Computed values

* CuGa₃Li₄ [P4̄m2]: isotropic Eliashberg theory in r²SCAN isotropic Migdal–Eliashberg critical temperature 0.0 K